Computed values

Task: estimate the LAK on r²SCAN geometries result for F-43m InAs containing 2.8×10²⁰ cm⁻³ of Pb_In defects (1.56% of In sites) (regular array of uncharged dopant atoms, r2SCAN+rVV10-optimized cell of the undoped host, spin-orbit effects omitted) (remark: the same calculation in HSE06 missed its lab check; dopant states pin the Fermi level, so the carrier count is an estimate).
Answer: band-filling shift of the absorption edge for as many electrons in the rigid bands of the dopant-free host 0.596 eV, electron effective mass from the plasma frequency (undoped host, rigid bands, same n) 0.129 m₀ and unscreened Drude plasma frequency of the pure host with equivalent rigid-band electron doping 0.688 eV

Task: estimate the HSE06 on r²SCAN geometries result for P-4m2 GaAlAs2 with 6.8×10²⁰ Be atoms/cm³ occupying 6.25% of the Al positions (non-SOC calculation, ordered alloy host at its undoped r2SCAN lattice constants, periodic neutral impurity array) (remark: this method missed its lab check).
Answer: BM shift (undoped host, RBA, same hole density p) 0.254 eV, rigid-band optical mass of the undoped host at the same hole density 0.470 m₀ and unscreened plasma energy Ep for an equal density of holes in the frozen band structure of the undoped crystal 1.42 eV

Q: What does HSE06 on r²SCAN+rVV10 geometries give for γ-InSe (R3m) with As on 3.12% of the Se sites (5.3×10²⁰ cm⁻³) (bulk layered crystal, periodic array of neutral dopants, site beside 3 In (in its layer's lower half, along z), at the undoped r2SCAN+rVV10 lattice, site symmetry 3m, no spin-orbit coupling) (remark: this method missed its lab check; another form is close in energy, and other methods may prefer it)?
A: The increase in the optical absorption threshold energy is 0.438 eV.

Task: estimate the LAK on r²SCAN geometries result for GaSb (F-43m) with Cd on 3.12% of the Ga sites (5.5×10²⁰ cm⁻³) (periodic array of neutral dopants, at the undoped r2SCAN+rVV10 lattice, no spin-orbit coupling) (remark: the same calculation in HSE06 missed its lab check).
Answer: BM shift (undoped host, RBA, same hole density p) 0.471 eV, rigid-band optical mass of the undoped host at the same hole density 0.325 m₀ and unscreened plasma energy Ep for an equal density of holes in the frozen band structure of the undoped crystal 1.53 eV

Task: estimate the TASK on r²SCAN+rVV10 geometries result for γ-InSe (R3m) with Cd on 2% of the In sites (3.4×10²⁰ cm⁻³) (bulk layered crystal, periodic array of neutral dopants, site beside 3 Se and 1 In (in its layer's upper half, along z), at the undoped r2SCAN+rVV10 lattice, site symmetry 3m, no spin-orbit coupling) (remark: the same calculation in HSE06 missed its lab check; another form is close in energy, and other methods may prefer it).
Answer: BM shift (undoped host, RBA, same hole density p) 0.466 eV, rigid-band optical mass of the undoped host at the same hole density 0.526 m₀ and unscreened plasma energy Ep for an equal density of holes in the frozen band structure of the undoped crystal 0.944 eV

Q: What does TASK on r²SCAN geometries give for Zn2SnO4 (P4122) with Ta on 25% of the Sn sites (3.1×10²¹ cm⁻³) (periodic array of neutral dopants, at the undoped r2SCAN lattice, no spin-orbit coupling) (remark: the same calculation in HSE06 missed its lab check; dopant states pin the Fermi level, so the carrier count is an estimate)?
A: The band-filling shift of the absorption edge for as many electrons in the rigid bands of the dopant-free host is 1.484 eV, the electron effective mass from the plasma frequency (undoped host, rigid bands, same n) is 0.541 m₀ and the unscreened Drude plasma frequency of the pure host with equivalent rigid-band electron doping is 2.29 eV.

Task: estimate the HSE06 on r²SCAN geometries result for GaAlAs2 (P-4m2) with Be on 6.25% of the Ga sites (6.8×10²⁰ cm⁻³) (ordered alloy, periodic array of neutral dopants, at the undoped r2SCAN lattice, no spin-orbit coupling) (remark: this method missed its lab check).
Answer: BM shift (undoped host, RBA, same hole density p) 0.254 eV, rigid-band optical mass of the undoped host at the same hole density 0.470 m₀ and unscreened plasma energy Ep for an equal density of holes in the frozen band structure of the undoped crystal 1.42 eV

Q: What does LAK on r²SCAN geometries give for Mg-doped GaSb (F-43m, 6.25% of Ga sites substituted, 1.1×10²¹ cm⁻³) (regular array of uncharged dopant atoms, r2SCAN+rVV10-optimized cell of the undoped host, spin-orbit effects omitted) (remark: the same calculation in HSE06 missed its lab check)?
A: The BM shift (undoped host, RBA, same hole density p) is 0.706 eV, the rigid-band optical mass of the undoped host at the same hole density is 0.354 m₀ and the unscreened plasma energy Ep for an equal density of holes in the frozen band structure of the undoped crystal is 2.07 eV.

Q: What does TASK on r²SCAN geometries give for Al-doped cubic ZnS (F-43m) with 3.12% of the Zn sites substituted (8.0×10²⁰ cm⁻³) (periodic neutral impurities, r2SCAN lattice of the undoped host, spin-orbit coupling neglected) (remark: the same calculation in HSE06 missed its lab check; the sampled k-points may miss some valleys)?
A: The shift of the absorption edge to higher energy in the dopant-free host with the same number of extra electrons in jellium is 0.941 eV, the optical effective mass of the undoped host with the same number of electrons added in a jellium background is 0.483 m₀ and the unscreened plasma frequency of the undoped host with the same number of electrons in a jellium background is 1.51 eV.

Q: What does r²SCAN on r²SCAN+rVV10 geometries give for γ-InSe (R3m) with Si on 6.25% of the In sites (1.1×10²¹ cm⁻³) (bulk layered crystal, periodic array of neutral dopants, site beside 3 Se and 1 In (in its layer's upper half, along z), at the undoped r2SCAN+rVV10 lattice, site symmetry 3m, no spin-orbit coupling) (remark: the same calculation in HSE06 missed its lab check; another form is close in energy, and other methods may prefer it; the sampled k-points may miss some valleys)?
A: The shift of the absorption edge to higher energy in the dopant-free host with the same number of extra electrons in jellium is 0.974 eV, the optical effective mass of the undoped host with the same number of electrons added in a jellium background is 0.402 m₀ and the unscreened plasma frequency of the undoped host with the same number of electrons in a jellium background is 1.91 eV.

Task: estimate the TASK on r²SCAN geometries result for Zn2SnO4 (P4122) with Mo on 12.5% of the Zn sites (3.1×10²¹ cm⁻³) (periodic array of neutral dopants, site beside 6 O, at the undoped r2SCAN lattice, no spin-orbit coupling) (remark: the same calculation in HSE06 missed its lab check).
Answer: band-filling shift of the absorption edge for as many electrons in the rigid bands of the dopant-free host 1.800 eV, electron effective mass from the plasma frequency (undoped host, rigid bands, same n) 0.619 m₀ and unscreened Drude plasma frequency of the pure host with equivalent rigid-band electron doping 2.62 eV

Q: What does r2SCAN give for F-43m InSb containing 9.0×10²⁰ cm⁻³ of Mg_In defects (6.25% of In sites) (regular array of uncharged dopant atoms, r2SCAN+rVV10-optimized cell of the undoped host, spin-orbit effects omitted) (remark: the same calculation in HSE06 missed its lab check)?
A: The BM shift (undoped host, RBA, same hole density p) is 0.615 eV, the rigid-band optical mass of the undoped host at the same hole density is 0.400 m₀ and the unscreened plasma energy Ep for an equal density of holes in the frozen band structure of the undoped crystal is 1.76 eV.

Q: What does r2SCAN give for ZnTe (F-43m) with N on 3.12% of the Te sites (5.6×10²⁰ cm⁻³) (periodic array of neutral dopants, at the undoped r2SCAN+rVV10 lattice, no spin-orbit coupling) (remark: the same calculation in HSE06 missed its lab check)?
A: The BM shift (undoped host, RBA, same hole density p) is 0.290 eV, the rigid-band optical mass of the undoped host at the same hole density is 0.522 m₀ and the unscreened plasma energy Ep for an equal density of holes in the frozen band structure of the undoped crystal is 1.21 eV.

Q: What does LAK on r²SCAN geometries give for MgZnO2 (Pmc21) with 6.25% of the Mg sites occupied by In (1.3×10²¹ cm⁻³) (non-SOC calculation, ordered alloy host at its undoped r2SCAN lattice constants, periodic neutral impurity array) (remark: the same calculation in HSE06 missed its lab check)?
A: The band-filling shift of the absorption edge for as many electrons in the rigid bands of the dopant-free host is 1.094 eV, the electron effective mass from the plasma frequency (undoped host, rigid bands, same n) is 0.505 m₀ and the unscreened Drude plasma frequency of the pure host with equivalent rigid-band electron doping is 1.90 eV.